Simulation summary

Cu7Zn2 in P-62m, (10-10) surface, 18.0 Å film | GAM | vacuum work function: 4.47 eV
BaAu₃Ga₂ in P6/mmm, #191, neutral hydrogen interstitial, 36-atom cell, from the pure elements | HSE06 (remark: doubtful: it includes the strain energy of another functional's geometry) | defect formation energy: 0.33 eV
LaPt₂ZnSi in P4/nmm, #129, aluminum dopant on a zinc site, 12.5% Al | r2SCAN | cell length a: 4.262 Å | length of lattice vector c: 10.37 Å | avg. dopant–NN distance (4 neighbors): 2.572 Å | relative change in volume per atom: 0.030 %
TaNiCuZn in F4̄3m, #216 | r2SCAN | cell length a: 5.945 Å